Calculated properties

Within HSE06 hybrid DFT, O22 P6 Pb1 Sb2 [R-3] is found to have a calculated least direct gap of 2.32 eV and a calculated band gap with spin-orbit coupling of 2.19 eV.
The (110) surface of FeReO5 [C2/c] was studied in r²SCAN+U+rVV10, where its surface energy equals 0.33 J/m².
Gd1 H6 Na1 Rb2 [Fm-3m] was studied in r²SCAN+U ΔSCF, scaled to measurement, where its estimated energy of Ce³⁺'s lowest 4f-5d absorption equals 2.12 eV.
A (001) slab of Cs1 Hf2 Se1 Te3 [P21/m] was studied in r²SCAN+rVV10, where its work function equals 0.83 eV.
Within r2SCAN meta-GGA, the (101) surface of Ba16Ga6O [C2] is found to have a surface energy of 0.36 J/m².
Within r2SCAN meta-GGA, the (211) surface of AgInSnSe2S2 [Imma] is found to have a surface energy of 0.39 J/m².
Within r²SCAN+rVV10, Cs2 Sb2 Si1 [C2/c] is found to have a formation energy of -0.46 eV per atom.
Ge1 O5 Y2 [C2/c] was studied in HSE06 hybrid DFT, where its volume equals 14.9 Å³ per atom.
Within DFT (PBEsol), Lu1 Si1 Ti1 [I4/mmm] is found to have a shear modulus of 51 GPa and a Young's modulus of 131 GPa.
Within DFT (PBEsol), a (01-12) slab of Ga1 Ni1 Sn1 [R-3m] (spin-paired calculation) is found to have a surface energy of 0.94 J/m².
Within r2SCAN meta-GGA, Ba3 Ca2 N6 Si2 [C2/c] is found to have a density of 4.69 g/cm³, an energy above competing phases of -35 meV/atom and a cohesive energy of 4.94 eV/atom.
In the lab, Ga1 In1 O4 Zn1 (R-3m) shows a band gap of 3.5 eV (single crystal). Within HSE06 hybrid DFT, Ga1 In1 O4 Zn1 [P2/m] is found to have a calculated band gap of 2.98 eV.